Simulation summary

According to ωB97M-V//ωB97X-D3(BJ), the Cl-loss channel forming HfCl2(NCO)⁻ in DEA to gaseous HfCl3(NCO) (remark: not checked against measurements) has a 0 K thermochemical threshold energy of 3.91 eV.

According to r2SCAN, interstitial Sn diffusion in diamond cubic silicon (space group Fd-3m) (path: the lowest for long-range travel, charge +2) (remark: this method missed its lab check) has a pressure derivative of the migration barrier, dE_m/dP of -1.7 Å3, a ∂E_m/∂ε_biax in the (001) plane, tensile strain positive of 13 meV/%, a (∂E_m/∂ε)_min over orientations, uniaxial stress along [110], tension positive of -32 meV/% and an upper limit over orientations of the slope of hopping barrier versus tensile strain, uniaxial loading along [110] of 45 meV/%.

According to DD-PBE0 on HSE06 geometries, Ga on the Zn site adjacent to an In monovacancy in IGZO (space group P2/m) (Ga and Zn ordered in rows, charge -1, spin 1/2, on the In site with 6 O at a mean 2.19 Å, about Cs symmetry, nucleus: Ga with 5 O at 1.85 to 2.17 Å, 4.63 Å from the atom with the most spin, mean of 2 alike) (remark: the isotropic part lacks core polarization) has a ⁶⁹Ga isotropic hyperfine coupling of -2.77 MHz and an axial hyperfine coupling constant b of ⁶⁹Ga (with A∥ = a + 2b) of 0.25 MHz.

At the PBE0-D3(BJ)//ωB97X-D3(BJ) level, gaseous WCp2 (remark: the singlet is spin-contaminated, so the true gap may be twice this; strong spin-orbit coupling is left out) shows a singlet–triplet splitting E(S) − E(T) of 18.0 kJ mol⁻¹.

At the binary-encounter-Bethe (BEB) theory on Hartree-Fock orbitals with an ωB97M-V threshold level, gaseous SiCl3(NCO) (name: trichloro(isocyanato)silane) (remark: not checked against measurements) shows an electron-impact ionisation rate coefficient for Maxwellian electrons at kT = 2 eV of 1.3e-16 m³/s, an electron-impact ionisation rate coefficient for Maxwellian electrons at kT = 3 eV of 1.6e-15 m³/s, an electron-impact ionisation rate coefficient for Maxwellian electrons at kT = 5 eV of 1.4e-14 m³/s and an electron-impact ionisation rate coefficient for Maxwellian electrons at kT = 10 eV of 8.5e-14 m³/s.

At the ωB97M-V//ωB97X-D3(BJ) level, the Br-loss channel forming LuBr⁻ in DEA to gaseous LuBr2 (remark: not checked against measurements) shows a 0 K thermochemical threshold energy of 3.40 eV.

According to vdW-DF2, N2H4(ads) on clean Cu(111) (molecularly adsorbed at 1.14 per nm²) has a shortest bond length between an N atom of the adsorbate and an Cu atom of the surface of 2.35 Å.

According to B3LYP-D4/C-PCM, Si–O bond scission by aqueous HF in the presence of H3O⁺ for the SiH(OSiH3)2–OSiH3 cluster model of hydrogen silsesquioxane (HSQ) (explicit solvation by 3 extra waters, 1 molar etchant in preassociated form, associative channel) (remark: this method missed its lab check) has a ΔG at 25 °C from the lower to the upper of the two points defining the ωB97M-V barrier of 80.3 kJ mol⁻¹.

According to r²SCAN+rVV10, a C atom (bonded to 3 H and N; one of 6 alike) of gaseous (cyclopentadienyl)tris(dimethylamido)zirconium (ZrCp(NMe2)3) (in the isolated-molecule limit) has a C-H bond length (min) of 1.09 Å, a d_max(C–H) of 1.10 Å and a bonded C–N distance of 1.45 Å.

At the rev-vdW-DF2 level, surface-bound Ti(N(CH3)2) on Al3Ti (110), Al-terminated (remark: the program warned about an electronic state) shows a shortest bond between an Ti atom of the adsorbate and an Ti atom of the surface of 2.49 Å, a closest Ti(ads)–Al(surf) contact of 2.75 Å, a closest N(ads)–Al(surf) contact of 2.01 Å, a d(Ti–N) in the adsorbate of 2.10 Å, a largest C-N bond length inside the adsorbate of 1.47 Å and a d(Ti–C) in the adsorbate of 2.59 Å.

At the HSE06 ΔSCF level, a Si atom (bonded to 1 O at 1.66 Å and 3 Si at 2.34 to 2.46 Å; 2.9 Å from the defect's centre; 2.0 Å into the Si from the interface) at interstitial H (charge 0; spin moment 1 μB; 0.1 Å into the Si from the interface) in a stack of SiO2/Si(001) stack (structure 2) (remark: atoms' shifts narrowly missed their lab check; one small model of the interface; the mean of any spin-split line; the frozen core made Si's shifts 12% too large in test molecules) shows a ΔBE (Si 2p, same atom, with defect minus without) of -0.02 eV.

According to HSE06, (In, Nb) co-doped monoclinic Hf0.5Zr0.5O2 (P21/c) with 12.5% In and 12.5% Nb on the cation sites (σ = 0, single SQS configuration, Hf12Zr12In4Nb4O64) (remark: not checked against measurements) has a one third of the trace of the optical dielectric tensor of 4.51.

According to optB88-vdW//rev-vdW-DF2, Ta(HN(CH3)2)(N(CH3)2)3(NH) adsorbed on N-terminated ε-TaN(10-11) (remark: the same calculation in rev-vdW-DF2 missed its lab check) has a formation energy taking Ta(s), CH4(g), NH3(g) and H2(g) as the reference states of 1.62 eV.

At the r²SCAN ΔSCF on r²SCAN+rVV10 geometries level, a surface Mo atom (bonded to 10 Mo, and to Cl of the adsorbate; level with the adsorbate-free surface's top heavy atom; one of 2 alike) beside reacted MoO2Cl2 (split into ClMo (on Mo), 2 × O (on Mo) and Cl (on Mo)) on adsorbate-free Mo (110) facet (at a coverage of 0.89/nm²) (remark: its lab check passed, but had no case like this; other products may be lower) shows a Mo 3d5/2 core-level binding energy (CLBE, Fermi-level reference, aligned to one measured peak) of 227.65 eV, a molybdenum 3d5/2 core-electron binding energy shift (ΔCEBE) from the same level in the substrate of -0.24 eV, a Mo 3d5/2 core-level shift excluding final-state screening, relative to the same line of the substrate of -0.09 eV and a final-state contribution to the Mo 3d5/2 core-level shift relative to the substrate peak of -0.15 eV.

At the transition-state theory on r²SCAN+rVV10 level, the reaction Si2H5* + H* → SiH2* + SiH4(g) (elimination from an adsorbed fragment; the group's SiH3 leaves with the other site's H) at neighbouring atoms of two dimers in one row (Ge-Si2H5 and Ge-H) on otherwise hydrogen-covered silicon (001)-(2×1) surface (lateral cell area of 2.36 nm²) (remark: not checked against measurements) shows a log10 of the rate coefficient for crossing the barrier, in s⁻¹, at 400 °C of -3.1, a log10 of the rate coefficient for crossing the barrier, in s⁻¹, at 600 °C of 0.8, a log10 of the rate coefficient for crossing the barrier, in s⁻¹, at 800 °C of 3.2 and a log10 of the rate coefficient for crossing the barrier, in s⁻¹, at 1000 °C of 4.9.

According to r²SCAN on r²SCAN+rVV10 geometries, reacted F2 (split into F (on O) and HF (with H from the slab, with no bond to the surface)) on α-Al2O3 (0001) (hydroxylated, bridging OH: 15.3 nm⁻²) (at a coverage of 0.73/nm²) (remark: other products may be lower) has a ΔE_vac (adsorbate-covered minus adsorbate-free surface) of 0.78 eV.

At the HSE06 level, Ga_N defect in a freestanding h-BN monolayer (remark: such sites, shapes and spins missed their lab check) shows a total magnetic moment (spin only) in charge state +1 of 1 μ_B, a distance from Ga to the nearest B atom, charge state q = +1 of 2.31 Å, a Ga Bader charge, charge state +1 of 0.50 e, a total magnetic moment (spin only) in charge state 0 of 0.0 μ_B, a distance from Ga to the nearest B atom, charge state q = 0 of 2.13 Å and a Ga Bader charge, charge state 0 of 0.31 e.

At the r²SCAN+rVV10 level, the band of the scissor of NH2 bonded to Si (7 modes per cell) at the reacting site before the step N-H* + HfCl4 → N-HfCl3* + HCl on low-cristobalite SiO2(101) (NH2 coverage: 4.9 nm⁻²) (A_cell = 1.6 nm²) (remark: such values missed their lab check in r2SCAN+rVV10; one of several forms of this termination) shows a harmonic freq. (intensity-weighted avg.) of 1580 cm-1 and a harmonic wavenumber ν̃ of the deuterated analogue (D instead of H) of 1179 cm-1.

At the ωB97M-V without VV10//ωB97X-D3(BJ) level, gaseous HfCl(NMe2)2 (name: chlorobis(dimethylamido)hafnium) shows an electric dipole moment of 3.00 D.

According to DD-r²SCAN, S substituting for O in magnesium oxide (space group Fm-3m) (spin-polarized, total moment 0 μB at charge state +2 and 1 μB at charge state +1) (remark: a lower electronic state was found; such values missed their lab check) has a classical (Franck-Condon) emission energy for radiative electron capture at charge +2 of 3.41 eV and a vertical optical ionization energy, hole to the valence band, initial charge state +2 of 5.22 eV.

According to PBEsol, germanium on the ruthenium site at the prism-plane a-type edge dislocation in ruthenium (space group P63/mmc) (slip vector 1/3⟨11-20⟩, slip plane (1-100), dislocation line parallel to [0001], linear defect density 1 per 8.5 Å) has a nearest-neighbor distance of Ge at the dislocation core of 2.38 Å, a Löwdin Q(Ge), core site of -0.38 e, a distance r from the core center, most stable site of 0.7 Å and an excess Voronoi cell volume at its preferred segregation site in the solute-free core of 3.6 %.

According to PBEsol, tetragonal ZrO2 (P42/nmc) (epitaxially strained to the (111) plane of the polar phase at 0% biaxial strain, in its own lowest-energy orientation) (remark: not checked against measurements) has a one third of the trace of the optical dielectric tensor of 5.58.

According to HSE06 on r²SCAN+rVV10 geometries, vacancy-compensated Sc-doped Pca2₁ ZrO2, Sc on 6.25% of cation sites and vacancies on 1.56% of O sites (Zr30Sc2O63 SQS (one configuration), (001) film strained biaxially by -1%, collective polarization reversal, anions crossing the cation planes, Pbcm-mediated) has a theoretical energy gap (at the transition state) of 4.78 eV.

According to ωB97M-V without VV10//ωB97X-D3(BJ), gaseous TeCl(SH) (name: chloro(sulfanyl)tellurium) (remark: not checked against measurements) has a mean static electronic polarisability of 11.5 Å3.

At the r²SCAN+rVV10 on rescaled rev-vdW-DF2 geometries level, Pt in place of one Al atom 2.2 Å below the Al/Rh-terminated RhAl(110) surface (remark: the same calculation in rev-vdW-DF2 missed its lab check on pure metals) shows a substitution energy E_sub (Pt on the Al site, elemental solid reference states) of 3.01 eV and an energy of segregation from the corresponding site 4.3 Å deep to this site (negative if favorable) of -0.01 eV.

According to LC-ωPBE-D3(BJ)/SMD//B3LYP-D4, the aqueous-phase oxidation of GeH2(SiH3)-SiH3 (a cluster representing SiGe) at the Ge-Si bond by the HO2⁻ ion (1 further explicit water, etchant at 1 mol/L, multistep oxidation) (remark: this method missed its lab check; with so few waters the separated reactants lie too high, so the etchant seems too reactive; ωB97M-V's barriers for Ge and SiGe are far above those from measured etch rates) has a free energy of activation ΔG_act (25 °C, max. rise from reactants or any prior minimum) of 59.1 kJ mol⁻¹ and a decadic logarithm of the Eyring–Polanyi rate per bond in s⁻¹ at 25 °C with etchant at 1 mol dm⁻³ of 2.4.

According to transition-state theory on optB88-vdW//r²SCAN+rVV10, HfCl4 adsorbed on a full inhibitor layer of acetic acid (bound by AcOH + OH* → C2H3O2* + H2O; 3.9 per nm²), less one molecule per cell, on amorphous Ta2O5 film surface with an areal OH density of 4.7/nm² (slab cell with a surface area of 1.27 nm²) (remark: not checked against measurements; one patch of a glass that a learned potential made; the slab has a lower form; with estimated vibrations) has an Arrhenius activation energy of molecular desorption at 250 °C of 1.99 eV, a log10 of the rate constant for non-dissociative desorption in s⁻¹ at 150 °C of -6.2, a log10 of the rate constant for non-dissociative desorption in s⁻¹ at 250 °C of -1.7 and a log10 of the rate constant for non-dissociative desorption in s⁻¹ at 350 °C of 1.4.

At the ωB97X-D3(BJ) level, the MoO2F2 + SiHCl3 → MoO2(SiCl3)F + HF silylation transition state in the gas phase (on the S = 0 spin surface) shows a length of the breaking Mo–F bond of 2.11 Å, a breaking-bond Mo-F MBO of 0.39, a length of the breaking H–Si bond of 1.83 Å, a breaking-bond H-Si MBO of 0.28, a forming Mo–Si bond length of 2.79 Å and a Mayer bond order of the forming Mo-Si bond of 0.58.

According to r²SCAN+rVV10, a freestanding Hf0.5Zr0.5O2 membrane with (-101) faces and 8 cation layers, derived from the monoclinic P21/c polymorph (alternating Hf/Zr layers, 1 substitution(s) of 2 F for one O per 35 Å² cell on each side) (remark: not checked against measurements; the k-mesh can miss a band edge) has an E_ea relative to the bulk conduction-band edge (mean of both sides) of 4.39 eV.

At the rev-vdW-DF2 level, the reaction Ti(N(CH3)2)2(Cp)* → Ti(N(CH3)2)2* + (Cp)* on Si-terminated C49-TiSi2(021) (axes a < c < b) (remark: this method missed its lab check; only an estimate, as no saddle converged) shows an activation barrier relative to the adsorbed reactant of 1.32 eV.

According to ωB97M-V/SMD//B3LYP-D4, the transition state in the aqueous cleavage of the Mo-O bond of MoO2(OH)-OMoO2OH (a cluster model of MoO3) by OH⁻ (3 further explicit waters, etchant at 1 mol/L, hydrolysis; at this point: Mo-O breaks) has a bond order (Wiberg) of the Mo–O linkage to the departing fragment of 0.06, an IAO net charge q(Mo) of the central atom of 1.93 e and an IAO partial charge of the leaving oxygen atom of -0.81 e.

At the PBEsol level, a substitutional Co dopant in alpha-tungsten (remark: this method missed its lab check) shows an elastic dipole P, with P_ij = P δ_ij (positive for expansion of the host) of -7.9 eV.